Computed values

When one HCl molecule in amorphous silicon oxycarbide with 9% C and no H (modelled as Si42C10O64) (at one cell's bottleneck, in a ring of 10 Si, 1 C and 9 O atoms, centred 2.32 Å from the nearest atom of the undisturbed glass, closest contact H to O 1.65 Å, at the transition state) is calculated with r2SCAN+rVV10 (remark: the glass is a bond-switching model; for the intact gas, which may also react with the glass; the top is approximate, as no saddle converged), the harmonic vibrational frequency of the guest's highest mode with the glass atoms frozen is 2370 cm-1, the 2nd highest harmonic frequency from the guest-only partial Hessian is 900 cm-1, the 3rd highest harmonic normal-mode frequency of the gas species with the glass network fixed is 580 cm-1, the 4th highest harmonic vibrational wavenumber of the guest in the rigid glass is 280 cm-1 and the 5th highest harmonic vibrational wavenumber of the guest in the rigid glass is 210 cm-1. When one NH3 molecule in amorphous Si40C44H60 (SiC:H, [H] = 42 at.%) (at one cell's bottleneck, in a ring of 9 Si and 9 C atoms, centred 1.17 Å from the nearest atom of the undisturbed glass, closest contact H to H 1.51 Å, at the transition state) is calculated with r2SCAN+rVV10 (remark: the glass is a bond-switching model; a lower path may be missing), the harmonic vibrational frequency of the guest's highest mode with the glass atoms frozen is 3580 cm-1, the 2nd highest harmonic frequency from the guest-only partial Hessian is 3550 cm-1, the 3rd highest harmonic normal-mode frequency of the gas species with the glass network fixed is 3450 cm-1, the 4th highest harmonic vibrational wavenumber of the guest in the rigid glass is 1620 cm-1, the 5th highest harmonic vibrational wavenumber of the guest in the rigid glass is 1600 cm-1 and the 6th highest harmonic vibrational wavenumber of the guest in the rigid glass is 1160 cm-1. We ran r2SCAN+rVV10 on one Xe atom in SiOCN (amorphous, 11 at% H, model formula Si40O40N18C10H14) (transition-state geometry, one cell's bottleneck, ring composition 9 Si, 6 N, 3 O, center 1.75 Å from the nearest unperturbed host atom, shortest guest–host distance 2.48 Å (Xe–H)) (remark: the glass is a bond-switching model) and found that its harmonic vibrational frequency of the guest's highest mode with the glass atoms frozen is 160 cm-1 and its 2nd highest harmonic frequency from the guest-only partial Hessian is 110 cm-1. When one N2 molecule in porous carbon-doped oxide (SiCOH) with a methyl-to-silicon ratio of 2:3 (Si27C18O45H54 supercell) (at rest in the deepest energy well of a single cell, centered 3.17 Å from the closest atom of the undisturbed matrix, with a closest contact of 2.91 Å between N and H) is calculated with r2SCAN+rVV10 (remark: the glass is a bond-switching model), the harmonic vibrational frequency of the guest's highest mode with the glass atoms frozen is 2500 cm-1, the 2nd highest harmonic frequency from the guest-only partial Hessian is 80 cm-1, the 3rd highest harmonic normal-mode frequency of the gas species with the glass network fixed is 70 cm-1, the 4th highest harmonic vibrational wavenumber of the guest in the rigid glass is 60 cm-1 and the 5th highest harmonic vibrational wavenumber of the guest in the rigid glass is 50 cm-1. When one H2 molecule in fluorine-doped silicate glass (SiOF) with 7 at% F (Si36F8O68 supercell) (at rest in the deepest energy well of a single cell, centered 2.97 Å from the closest atom of the undisturbed matrix, with a closest contact of 2.82 Å between H and F) is calculated with r2SCAN+rVV10 (remark: the glass is a bond-switching model), the harmonic vibrational frequency of the guest's highest mode with the glass atoms frozen is 4360 cm-1, the 2nd highest harmonic frequency from the guest-only partial Hessian is 200 cm-1, the 3rd highest harmonic normal-mode frequency of the gas species with the glass network fixed is 150 cm-1 and the 4th highest harmonic vibrational wavenumber of the guest in the rigid glass is 130 cm-1. We ran r2SCAN+rVV10 on one HF molecule in non-crystalline SiO2 with 1 mol of OH per 6 mol of Si (simulation cell Si36O75H6) (at rest in the deepest energy well of a single cell, centered 2.55 Å from the closest atom of the undisturbed matrix, with a closest contact of 1.59 Å between H and O) (remark: the glass is a bond-switching model) and found that its harmonic vibrational frequency of the guest's highest mode with the glass atoms frozen is 3270 cm-1, its 2nd highest harmonic frequency from the guest-only partial Hessian is 870 cm-1, its 3rd highest harmonic normal-mode frequency of the gas species with the glass network fixed is 760 cm-1, its 4th highest harmonic vibrational wavenumber of the guest in the rigid glass is 240 cm-1, its 5th highest harmonic vibrational wavenumber of the guest in the rigid glass is 120 cm-1 and its 6th highest harmonic vibrational wavenumber of the guest in the rigid glass is 100 cm-1. When one triplet O2 molecule in densified a-SiO2 (energetically preferred site in one glass model, centered 2.8 Å from the nearest atom of the unperturbed network, closest approach O–O at 2.69 Å, guest at rest) is calculated with r2SCAN+rVV10 (remark: the glass is a bond-switching model; the search can miss sites where the gas takes an electron or reacts), the harmonic vibrational frequency of the guest's highest mode with the glass atoms frozen is 1630 cm-1, the 2nd highest harmonic frequency from the guest-only partial Hessian is 180 cm-1, the 3rd highest harmonic normal-mode frequency of the gas species with the glass network fixed is 150 cm-1, the 4th highest harmonic vibrational wavenumber of the guest in the rigid glass is 130 cm-1, the 5th highest harmonic vibrational wavenumber of the guest in the rigid glass is 80 cm-1 and the 6th highest harmonic vibrational wavenumber of the guest in the rigid glass is 40 cm-1. We ran r2SCAN+rVV10 on one Ar atom in Al2SiO5 with an amorphous structure (transition-state structure in a ring of 4 Al, 2 Si and 6 O atoms at the bottleneck of a single cell, with a closest contact of 2.55 Å (Ar–O), centered 1.96 Å from the nearest atom in the unperturbed amorphous network) (remark: a learned potential made the glass; bonds of the glass change) and found that its harmonic vibrational frequency of the guest's highest mode with the glass atoms frozen is 280 cm-1 and its 2nd highest harmonic frequency from the guest-only partial Hessian is 210 cm-1. When one N2 molecule in hydrogenated amorphous carbon (a-C:H) with 36% H (modelled as C96H54) (at one cell's lowest site, centred 2.69 Å from the nearest atom of the undisturbed glass, closest contact N to H 2.62 Å, at rest) is calculated with r2SCAN+rVV10 (remark: the glass is a bond-switching model; for the intact gas, which may also react with the glass), the harmonic vibrational frequency of the guest's highest mode with the glass atoms frozen is 2480 cm-1, the 2nd highest harmonic frequency from the guest-only partial Hessian is 120 cm-1, the 3rd highest harmonic normal-mode frequency of the gas species with the glass network fixed is 100 cm-1, the 4th highest harmonic vibrational wavenumber of the guest in the rigid glass is 70 cm-1 and the 5th highest harmonic vibrational wavenumber of the guest in the rigid glass is 40 cm-1. When one Ne atom in hydrogenated amorphous silicon carbonitride (SiCN:H) with 39% H (modelled as Si36N22C28H54) (at one cell's lowest site, centred 2.33 Å from the nearest atom of the undisturbed glass, closest contact Ne to H 2.34 Å, at rest) is calculated with r2SCAN+rVV10 (remark: the glass is a bond-switching model), the harmonic vibrational frequency of the guest's highest mode with the glass atoms frozen is 70 cm-1, the 2nd highest harmonic frequency from the guest-only partial Hessian is 60 cm-1 and the 3rd highest harmonic normal-mode frequency of the gas species with the glass network fixed is 50 cm-1. We ran r2SCAN+rVV10 on one H2 molecule in amorphous SiN:H network in which H makes up 20% of the atoms (Si44N62H26 cell) (at the saddle point of the hop through one cell's limiting aperture, a ring window of 8 Si and 8 N atoms, centered 1.86 Å from the closest atom of the undeformed glass, nearest contact H–N 1.91 Å) (remark: the glass is a bond-switching model) and found that its harmonic vibrational frequency of the guest's highest mode with the glass atoms frozen is 4340 cm-1, its 2nd highest harmonic frequency from the guest-only partial Hessian is 840 cm-1, its 3rd highest harmonic normal-mode frequency of the gas species with the glass network fixed is 650 cm-1, its 4th highest harmonic vibrational wavenumber of the guest in the rigid glass is 620 cm-1 and its 5th highest harmonic vibrational wavenumber of the guest in the rigid glass is 490 cm-1. We ran r2SCAN+rVV10 on one NH3 molecule in trigonally bonded (sp²) a-BN (at one cell's bottleneck, in a ring of 7 B and 7 N atoms, centred 1.29 Å from the nearest atom of the undisturbed glass, closest contact N to B 1.45 Å, at the transition state) (remark: the glass is a bond-switching model; bonds of the glass change; for the intact gas, which may also react with the glass; a lower path may be missing) and found that its harmonic vibrational frequency of the guest's highest mode with the glass atoms frozen is 3490 cm-1, its 2nd highest harmonic frequency from the guest-only partial Hessian is 3330 cm-1, its 3rd highest harmonic normal-mode frequency of the gas species with the glass network fixed is 2980 cm-1, its 4th highest harmonic vibrational wavenumber of the guest in the rigid glass is 1600 cm-1, its 5th highest harmonic vibrational wavenumber of the guest in the rigid glass is 1500 cm-1 and its 6th highest harmonic vibrational wavenumber of the guest in the rigid glass is 1410 cm-1. We ran r2SCAN+rVV10 on one H2 molecule in Si4O5N2 with an amorphous structure (at rest in the deepest energy well of a single cell, centered 2.83 Å from the closest atom of the undisturbed matrix, with a closest contact of 2.67 Å between H and O) (remark: a learned potential made the glass) and found that its harmonic vibrational frequency of the guest's highest mode with the glass atoms frozen is 4350 cm-1, its 2nd highest harmonic frequency from the guest-only partial Hessian is 410 cm-1, its 3rd highest harmonic normal-mode frequency of the gas species with the glass network fixed is 360 cm-1, its 4th highest harmonic vibrational wavenumber of the guest in the rigid glass is 230 cm-1, its 5th highest harmonic vibrational wavenumber of the guest in the rigid glass is 220 cm-1 and its 6th highest harmonic vibrational wavenumber of the guest in the rigid glass is 160 cm-1. We ran r2SCAN+rVV10 on one H2 molecule in amorphous InGaZnO4 (at one cell's lowest site, centred 2.06 Å from the nearest atom of the undisturbed glass, closest contact H to O 2.04 Å, at rest) (remark: a learned potential made the glass; for the intact gas, which may also react with the glass) and found that its harmonic vibrational frequency of the guest's highest mode with the glass atoms frozen is 4070 cm-1, its 2nd highest harmonic frequency from the guest-only partial Hessian is 850 cm-1, its 3rd highest harmonic normal-mode frequency of the gas species with the glass network fixed is 640 cm-1, its 4th highest harmonic vibrational wavenumber of the guest in the rigid glass is 440 cm-1, its 5th highest harmonic vibrational wavenumber of the guest in the rigid glass is 390 cm-1 and its 6th highest harmonic vibrational wavenumber of the guest in the rigid glass is 190 cm-1. When one Ne atom in Si2N2O with an amorphous structure (at rest in the deepest energy well of a single cell, centered 2.45 Å from the closest atom of the undisturbed matrix, with a closest contact of 2.51 Å between Ne and O) is calculated with r2SCAN+rVV10 (remark: a learned potential made the glass), the harmonic vibrational frequency of the guest's highest mode with the glass atoms frozen is 210 cm-1, the 2nd highest harmonic frequency from the guest-only partial Hessian is 150 cm-1 and the 3rd highest harmonic normal-mode frequency of the gas species with the glass network fixed is 70 cm-1. When one H2O molecule in amorphous SiO_x (x = 1.5) in a supercell of composition Si44O66 (at rest in the deepest energy well of a single cell, centered 2.78 Å from the closest atom of the undisturbed matrix, with a closest contact of 2.02 Å between H and O) is calculated with r2SCAN+rVV10 (remark: the glass is a bond-switching model), the harmonic vibrational frequency of the guest's highest mode with the glass atoms frozen is 3780 cm-1, the 2nd highest harmonic frequency from the guest-only partial Hessian is 3690 cm-1, the 3rd highest harmonic normal-mode frequency of the gas species with the glass network fixed is 1590 cm-1, the 4th highest harmonic vibrational wavenumber of the guest in the rigid glass is 500 cm-1, the 5th highest harmonic vibrational wavenumber of the guest in the rigid glass is 450 cm-1 and the 6th highest harmonic vibrational wavenumber of the guest in the rigid glass is 320 cm-1.